| Formula | Space group | Theory | Remark | Result | measured |
|---|---|---|---|---|---|
| Ca-terminated CaZrO3(010)/In(101) interface | - | r²SCAN+rVV10 with HSE06 band edges | - | electron barrier 1.63 eV | - |
| MoP(10-10)/PtS(101) | - | r²SCAN+rVV10 with HSE06 band edges | this method failed a lab check: a barrier's change between two metals on one substrate | electron barrier 0.619 eV; hole barrier 0.947 eV | - |
| P213 RuGe(110) on Pnma ScAlO3(100) | - | r²SCAN+rVV10 with HSE06 band edges | - | valence offset (film less substrate) 3.62 eV; conduction offset (film less substrate) -2.37 eV | - |
| Er(0001)/CdZnTe2(112) [zincblende (110)] junction, coincidence cell 3 | - | r²SCAN+rVV10 | this method failed a lab check: work of separation | work of separation 1.92 J/m² | - |
| Zn0.1875Cd0.3125Mg0.5Se/MgS0.375Se0.0625Te0.5625 heterojunction, pseudomorphic on Hg0.5Cd0.5Se(001) | - | HSE06 + spin-orbit coupling | - | electron barrier from the first layer into the second 0.800 eV; hole barrier from the first layer into the second -0.240 eV; calculated first layer's gap 2.32 eV; calculated second layer's gap 2.88 eV | - |
| AgCuS(010)/BiOBr(001) junction | - | r²SCAN+rVV10 with HSE06 band edges | - | valence offset (film less substrate) 1.76 eV; conduction offset (film less substrate) 0.0957 eV | - |
| 2D heterostructure MoSTe/HfS2 | - | HSE06 with r²SCAN's spin-orbit shift | unreliable, as it has next to no gap | calculated lower sheet's gap 2.01 eV; calculated upper sheet's gap 1.49 eV | - |
| Pnma PdSi(011) on F-43m BAs(111)B | - | r²SCAN+rVV10 with HSE06 band edges | this method failed a lab check: a barrier's change between two metals on one substrate | electron barrier 1.41 eV; hole barrier 0.342 eV | - |
| Li2MgGa | F-43m | DFT-r2SCAN | - | work of adhesion to Mg(0001) by r2SCAN 1.05 J/m² | - |
| Fm-3m Cu(110) on P2/c ScNbO4(110), fit 3 | - | r²SCAN+rVV10 | this method failed a lab check: work of separation | work of separation 1.20 J/m² | - |
| R-3 MnTiO3(0001) on P63/mmc BaAgP(0001) | - | r²SCAN+rVV10 with HSE06 band edges | - | valence offset (film less substrate) -2.73 eV; conduction offset (film less substrate) -0.105 eV | - |
| Pnnm OsP2(101) on Cmcm Sr3Sn2O7(100), fit 2 | - | r²SCAN+rVV10 with HSE06 band edges | - | valence offset (film less substrate) 3.84 eV; conduction offset (film less substrate) 1.09 eV | - |
| Zr3Te(110)/AlAs(110) junction | - | r²SCAN+rVV10 | - | shortest distance across 2.70 Å; interface dipole -0.629 eV | - |
| Cu(100)/ZrSiS(001) junction, coincidence cell 2 | - | r²SCAN+rVV10 | - | work of separation 1.44 J/m²; shortest distance across 2.20 Å; contact potential -0.242 eV | - |
| Ta2AlC(0001)/cubic ZnS(110) | - | r²SCAN+rVV10 with HSE06 band edges | this method failed a lab check: a barrier's change between two metals on one substrate | electron barrier 0.514 eV; hole barrier 2.89 eV | - |
| ZnO/Mg0.25Cd0.0625Zn0.6875O heterojunction, pseudomorphic on ZnO(0001) | - | HSE06 + spin-orbit coupling | - | electron barrier from the first layer into the second 0.166 eV; calculated first layer's gap 2.47 eV; calculated second layer's gap 2.87 eV | - |
| Cu6TaNbTe8 | P-4m2, #115 | DD-r²SCANH with spin-orbit coupling | - | calculated band gap 1.63 eV | - |
| Ni(110)/GaSb(110) | - | r²SCAN+rVV10 with HSE06 band edges | this method failed a lab check: a barrier's change between two metals on one substrate | electron barrier 0.459 eV; hole barrier 0.155 eV | - |
| hexagonal CdS(10-10)/trigonal La2O3(01-11) junction | - | r²SCAN+rVV10 with HSE06 band edges | - | valence offset (film less substrate) 0.719 eV; conduction offset (film less substrate) -2.36 eV | - |
| Pnma BaCu2Se2(001) on Pm-3m K3OI(110) | - | r²SCAN+rVV10 with HSE06 band edges | - | valence offset (film less substrate) -0.0935 eV; conduction offset (film less substrate) -0.759 eV | - |
| interface between Ti3Hf and SiO2 | - | DFT-r2SCAN | a learned potential made the glass | effective work function 3.69 eV; work function of the parted electrode 3.48 eV; unrelaxed work of separation 3.41 J/m² | - |
| F-43m GaSb(110) on I-42d AgAlTe2(110) | - | r²SCAN+rVV10 | - | work of separation 1.02 J/m²; shortest distance across 2.65 Å; interface dipole -0.0555 eV | - |
| Sr(0001)/Bi4Te3(10-14) junction | - | r²SCAN+rVV10 | this method failed a lab check: work of separation | work of separation 1.84 J/m² | - |
| CrSi2(10-10)/CuGaS2(110) junction | - | r²SCAN+rVV10 | - | shortest distance across 2.19 Å | - |
| tetragonal PbTiO3(100)/SnSb2Te4(0001) junction | - | r²SCAN+rVV10 with HSE06 band edges | - | valence offset (film less substrate) -0.988 eV; conduction offset (film less substrate) 1.65 eV | - |
| LiF(100)/BaSnO3(100) junction | - | r²SCAN+rVV10 | - | work of separation 1.34 J/m²; shortest distance across 2.11 Å; interface dipole -0.301 eV | - |
| ThGe | Fm-3m | DFT-r2SCAN | - | density 8.95 g/cm³; energy above competing phases -157 meV/atom; cohesive energy 5.81 eV/atom; states at Fermi level 0.23 per eV per atom | density = 9.17 g/cm³ (theoretical) |
| Na(100)/VB2(10-12) junction | - | r²SCAN+rVV10 | - | work of separation 1.72 J/m²; shortest distance across 2.68 Å; contact potential -2.46 eV | - |
| AlF3(10−10)/TiN(001) interface | - | r²SCAN+rVV10 | - | spacing 1.83 Å | - |
| Pt(111)/FeAl6(001) junction, coincidence cell 4 | - | r²SCAN+rVV10 | - | work of separation 4.74 J/m²; shortest distance across 2.40 Å; contact potential 1.20 eV | - |
| LaCu2(0001)/TiC(100) junction | - | r²SCAN+rVV10 | - | work of separation 2.36 J/m²; shortest distance across 1.92 Å; contact potential -0.296 eV | - |
| Ag(111)/1L MoSi2N4 | - | r²SCAN+rVV10 with HSE06 band edges | this method failed a lab check: a barrier's change between two contacts, against spectra | electron barrier 0.0878 eV; hole barrier 2.29 eV | - |